Computed values

Compound	Symmetry	Functional	Lowest ω_opt(Γ) (< 0 if imaginary) [cm-1]
MgLaNi2P2	P-3m1, trigonal	PBEsol	117.5